First-principles data

1. Pd2PtY (space group P4/mmm): r²SCAN yttrium 4d occupation number per atom 2.0, centroid of the occupied Y 4d PDOS (E_F = 0) -2.95 eV, palladium 4d occupation number per atom 9.3, centroid of the occupied Pd 4d PDOS (E_F = 0) -2.62 eV, platinum 5d occupation number per atom 9.1, centroid of the occupied Pt 5d PDOS (E_F = 0) -2.75 eV
2. S5V3 (space group P1): r²SCAN effective mass of conduction electrons along a direction inclined 16° to the reciprocal lattice vector a* 2.2 mₑ, conduction-band effective mass at 19° from the c axis 4.9 mₑ, electron effective mass at 11° from the b axis 7.0 mₑ
3. Nb4RhV3 (space group P4/mmm): r²SCAN nearest-neighbour Nb–V distance 2.72 Å, nearest-neighbour Nb–Rh distance 2.75 Å
4. AgF5Zr (space group Immm): r²SCAN nearest-neighbour Zr–F distance 1.98 Å, nearest-neighbour Ag–F distance 2.33 Å
5. Mg8InGa2 (space group C2/m): r²SCAN R(450 nm) 81 %, R(550 nm) 79 %, R(633 nm) 76 %, R(650 nm) 75 %
6. GaNbV4 (space group Cmmm): r²SCAN stiffness coefficient c44 87.3 GPa, stiffness coefficient c55 55.5 GPa, stiffness coefficient c66 77.7 GPa
7. Al2NbPt3 (space group P4/mmm): r²SCAN absorption cross section per unit volume of a small sphere in water from 400 to 700 nm 15 μm²/μm³, absorption cross section per unit volume of a small sphere in water from 700 to 1350 nm 5.4 μm²/μm³
8. Ba5Ga2Ge7 (space group C2/m): r²SCAN Bader volume averaged over Ba sites 29.2 Å^3, Bader volume averaged over Ga sites 22.7 Å^3, Bader volume averaged over Ge sites 30.4 Å^3
9. F6K2NaTi (space group Immm): r2SCAN+U average volume per atom 14.6 Å³ per atom
10. AlB2Ru5Ta2 (space group P4/mbm): r²SCAN calculated E_g (with SOC) 0.00 eV
11. Sr2RhPt (space group Amm2): r²SCAN ħω_p 3.17 eV, r.m.s. Fermi speed 4.42 ×10⁵ m/s, figure of merit ρ_0λ 23.2 ×10⁻¹⁶ Ω m², lowest Drude plasma frequency 2.23 eV, highest plasma frequency ω_p in any direction 4.08 eV, product of bulk resistivity and mean free path (ρ_0λ) along the optimal axis 13.0 ×10⁻¹⁶ Ω m²
12. Cl6HoTb (space group C2): r2SCAN+rVV10 b-axis electron effective mass 1.1 mₑ, electron effective mass along a direction 8° from [101] 1.2 mₑ, electron effective mass along a direction 13° from [10−1] 2.0 mₑ
13. BaEu (space group P4/nmm): r²SCAN barium 5p occupation number per atom 6.0, centroid of the occupied Ba 5p PDOS (E_F = 0) -14.80 eV, europium 5d occupation number per atom 1.4, centroid of the occupied Eu 5d PDOS (E_F = 0) -0.93 eV, europium 4f occupation number per atom 6.9, centroid of the occupied Eu 4f PDOS (E_F = 0) -0.58 eV
14. BaMo6Te8 (space group R-3): r2SCAN+rVV10 magnitude of the Mo quadrupole coupling constant 1.83 MHz, highest Mo NQR frequency 0.512 MHz
15. Cs2GeOSSe (space group C2/m): r2SCAN+rVV10 conduction-band effective mass along a 0.34 mₑ, electron effective mass perpendicular to the ab plane 0.41 mₑ, b-axis electron effective mass 0.74 mₑ
16. F8Na2PuSr (space group I-4m2): r2SCAN+U V_zz at the Sr nucleus -1.84 ×10²¹ V/m², Sr quadrupolar asymmetry parameter η_Q 0.49, magnitude of the Sr quadrupole coupling constant 13.5 MHz, highest Sr NQR frequency 2.21 MHz, V_zz at the F nucleus 4.77 ×10²¹ V/m², F quadrupolar asymmetry parameter η_Q 0.09
17. YCu6Ge2 (space group P4/mmm): r²SCAN N_4d(E_F) of Y in states/(eV·Y atom) 0.72, N_3d(E_F) of Cu in states/(eV·Cu atom) 0.11, N_4s(E_F) of Ge in states/(eV·Ge atom) 0.056, N_4p(E_F) of Ge in states/(eV·Ge atom) 0.28
18. NiC2N2H4S4 (space group P2_1/c): r2SCAN+rVV10 Bader volume averaged over Ni sites 13.8 Å^3, Bader volume averaged over C sites 8.7 Å^3, Bader volume averaged over N sites 16.1 Å^3, Bader volume averaged over H sites 3.2 Å^3, Bader volume averaged over S sites 26.9 Å^3
19. Nb5O17Sr5 (space group Pnnm): r²SCAN absorption cross section per unit volume of a small sphere in water from 400 to 700 nm 0.15 μm²/μm³, absorption cross section per unit volume of a small sphere in water from 700 to 1350 nm 3.5 μm²/μm³
20. MgO7P2V (space group C2): r2SCAN+U magnitude of the V quadrupole coupling constant 4.11 MHz, highest V NQR frequency 0.879 MHz, V_zz at the P nucleus 6.66 ×10²¹ V/m², P quadrupolar asymmetry parameter η_Q 0.05
21. O12P4RbSm (space group C2/c): r²SCAN shear modulus G 30.1 GPa, Young's modulus E 70.3 GPa, Poisson's ratio σ 0.17, density 3.70 g cm⁻³, K 34.1 GPa, universal anisotropy index A^U 0.56
22. FeMn3 (space group Pmmm): r²SCAN shear modulus G 54.7 GPa, Young's modulus E 135 GPa, Poisson's ratio σ 0.23, density 6.92 g cm⁻³, K 83.7 GPa, universal anisotropy index A^U 3.9
23. Ba12P6N (space group R-3): r2SCAN+rVV10 average volume per atom 37.6 Å³ per atom
24. CsIn2NpI6 (space group R3): HSE06 calculated E_g (direct) 2.77 eV